First-principles data

[r²SCAN] InSb (space group #216), sheared along [1-10] on (111), cell otherwise free to relax: effective elastic constant of the slowest sound wave at shear strain γ = 24.5% = 3.5 GPa
[BEEF-vdW on rev-vdW-DF2 geometries] adsorbate-free TiN(100), ordered monolayer of the thiol C12H23F3S (R-SH → RS* + ½ H2, R = 12,12,12-trifluorododecyl), molecules packed at 3.2 per nm², 2 to a cell (remark: this kind of calculation missed its lab check; such changes were mostly too negative): WF shift vs. uncoated substrate = 2.15 eV
[HSE06 (relaxed in HSE06) + transition-state theory with r2SCAN prefactors] V_O containing one H in amorphous In_3Sn_1Zn_2O_x, averaged across sites (remark: a learned potential made the glass; not checked against measurements; only 6 of 12 sites gave a value; in r2SCAN it would probably ionise first at some sites): log10(k/s⁻¹) of the lowest-barrier metal-to-metal H hop at 100 °C, q = +1 = -4.0, log10(k/s⁻¹) of the lowest-barrier metal-to-metal H hop at 250 °C, q = +1 = 0.9, log10(k/s⁻¹) of the lowest-barrier metal-to-metal H hop at 400 °C, q = +1 = 3.6
[ωB97M-V//ωB97X-D3(BJ)] ligand-exchange pathway from ReF6 + TiCl4 to ReClF5 + TiCl3F in the gas phase (remark: not checked against measurements; strong spin-orbit coupling is left out): ΔH_rxn at 298 K = -15.5 kJ mol⁻¹, Gibbs free energy of reaction at 100 °C and 1 bar = -23.3 kJ mol⁻¹, Gibbs free energy of reaction at 200 °C and 1 bar = -25.3 kJ mol⁻¹, Gibbs free energy of reaction at 300 °C and 1 bar = -27.3 kJ mol⁻¹, Gibbs free energy of reaction at 400 °C and 1 bar = -29.3 kJ mol⁻¹
[rev-vdW-DF2] the reaction H2O* → OH* + H* on Ru(10-15) precovered with 5.9 C2H5 per nm², 1.35 nm² cell (remark: this method missed its lab check on clean surfaces' barriers; the layer has a lower arrangement that the search missed; the search may have missed a lower arrangement of the layer; it binds differently on the clean surface): difference in gas-referenced transition-state energy between the covered and clean surfaces (covered − clean) = 0.62 eV
[r2SCAN on HSE06 geometries] GaInO4Zn (space group #10), Tc substitutional on Ga, row-ordered Ga/Zn, charge state 0, S = 2, approximately Cs symmetry: combined contribution of all gallium atoms to the net spin magnetisation = 0.04 electrons, combined contribution of all indium atoms to the net spin magnetisation = 0.02 electrons, combined contribution of all oxygen atoms to the net spin magnetisation = 0.73 electrons, combined contribution of all technetium atoms to the net spin magnetisation = 3.14 electrons, combined contribution of all zinc atoms to the net spin magnetisation = 0.07 electrons
[r²SCAN] asymmetric coincidence boundary in fcc Ir (Σ27, 35.4°, (1 -4 1)∥(-11 -4 5)) with an O interstitial, stability rank 40 (of 123 sites, from the most stable down) by ML interatomic potential, 1.06 solute atoms per nm² of area (remark: not checked against measurements; the solute changed the boundary's structure): E_seg relative to the most stable site in bulk Ir (negative if bound) = -1.15 eV
[r²SCAN] InGaZnO4 in the R3m structure with 11.1% Ce occupancy of the Zn positions (dopant density 1.4×10²¹ cm⁻³), Ga and Zn on separate crystal planes, periodically arranged neutral dopants, cell fixed to the undoped r2SCAN one, spin-orbit interaction omitted (remark: not checked against measurements): ΔE_VBM (doped minus undoped, host cores aligned) = -0.192 eV, VBM spectral weight = 78 %, Ce character at the top of the valence band = 0.4 %, minority-spin VBM minus majority-spin VBM = 0.001 eV, ΔEC on doping (host-core aligned) = 0.025 eV, conduction-band-edge spectral weight after doping = 94 %
[CCSD(T)//ωB97X-D3(BJ)] gas-phase dissociative electron attachment e⁻ + Ge(allyl)Me3 → GeMe3 + allyl⁻ (remark: not checked against measurements): 0 K thermochemical threshold energy = 2.41 eV
[r2SCAN+rVV10] TiO2:In,Mo (rutile, 2 In_Ti + 1 Mo_Ti in 16 f.u.), space group P1, lowest-energy configuration sampled, fully relaxed at zero pressure, a ≤ b in the parent rutile frame (remark: not checked against measurements; the rutile cell can't hold a distortion that may lower it): unit-cell dimension a = 4.630 Å, b-axis length = 4.643 Å, length of lattice vector c = 3.001 Å, V_cell/Z = 32.26 Å³, max(abs(α − 90°), abs(β − 90°), abs(γ − 90°)) = 0.9 degrees
[GGA-PBEsol] amorphous SiO2 surface with 4.1 OH groups per nm², band of the Hf-N stretch of N bonded to two C and Hf (mixed with the rock of CH3 bonded to N; symmetric N-C stretch of CH3 bonded to N; the higher in wavenumber of 2 such; one mode per cell) at the reacting site before the step O-H* + O-Hf(C5H5)(NMe2)2* → (O)2Hf(C5H5)(NMe2)* + HNMe2 (earlier: HfCp(NMe2)3 binds at O-H and loses NMe2 as HNMe2), cell area 1.5 nm² (remark: one small patch, and a learned potential made the glass): average bond length for the stretching mode = 1.999 Å
[HSE] bixbyite In2O3, Ir substitutional on In, charge +1, spin 1/2, on the In site with 6 O at a mean 2.18 Å, about Ci symmetry, nucleus: In with 6 O at 2.13 to 2.24 Å, 3.35 Å from the atom with the most spin, mean of 2 alike: NQCC of ¹¹⁵In = 136 MHz, ηQ = 0.64, Voronoi spin population of the atom = -0.001 electrons, atomic s spin population ρs (PAW sphere) = -0.001 electrons